At the DFT (PBEsol) level, Fe substituting for Hf in BaSrHf2O6 (Cmmm) (12.5% Fe) (remark: doubtful) shows a calculated largest eigenvalue gap in the neighborhood of the Fermi level of 0.914 eV.
At the DFT (PBE) level, the ordered Sc0.8In0.2N (100) surface (C2/m, monoclinic) (9.2 Å film) (remark: doubtful: it includes the strain energy of another functional's geometry) shows an E_surf of 3.12 J/m^2.
At the MACE-MPA-0 (machine-learned potential) level, a neutral Ti vacancy (site 3 of 3) in Ti3TaAl8 (Imm2) (24-atom cell, from the pure elements) shows a ΔEf of 1.99 eV.
According to RPBE, a (10-10) film of CdSe (about 15 Å thick, with Te for the outermost Se) has a calculated band gap Eg of 0.80 eV.
According to DFT-LDA, Hf_Nb in hexagonal niobium diboride (under +1.2% of biaxial strain in the (0001) plane, 1 in 8) has a DOS within ~0.4 eV of EF of 0.311 states/eV per atom.
According to PBE0@PBE, the (110) face of hieratite (KSF) (8.6 Å film) has an electron affinity of 0.90 eV.
At the PET-MAD-S 1.6 (machine-learned potential) level, Cu3NbSe2S2 (Cmm2) shows a mean atomic volume of 21.7 Å³ per atom.
At the DFT (r2SCAN) level, Sr3SeTe2 (P-6m2, hexagonal) shows a unit-cell parameter a of 4.558 Å and a lattice constant c of 11.90 Å.
According to DFT (PBEsol), neutral Va_O (next to 4 Zn) in ordered Mg0.5Zn0.5O (P3m1, trigonal) (32-atom cell, from the pure elements) has a ΔEf of 3.94 eV.
At the optB88-vdW level, a freestanding sheet of Re3Se4Cl (P-1, triclinic) (2 layers) shows an ionization energy of 6.40 eV.
At the rev-vdW-DF2 level, Sb substituting for Te in TaMoSe3Te (P3m1) (1 in 4) shows a substitution energy E_sub of 0.54 eV.
According to DFT (PBEsol), neutral Li_i in ordered Cd0.25Hg0.5Zn0.25S (Amm2, orthorhombic) (32-atom cell) has a largest atomic shift in the host crystal of 0.114 Å.
According to r²SCAN+D3(BJ), YIn3O6 (Pc) has a mean atomic volume of 12.6 Å³ per atom.
According to DFT (PBEsol), the SnHfO4 (100) surface (P-421m, tetragonal) (4.8 Å film) has an electron affinity of 5.59 eV.
According to PET-OMat-S (machine-learned potential), a neutral Zn vacancy in Zn4Te3S (P-43m) (32-atom cell, from the pure elements) has a ΔEf of 2.01 eV.
According to SCAN, ordered Hf0.5Zr0.25Ti0.25O2 (I-4, tetragonal) has a ΔEf of -3.74 eV atom⁻¹.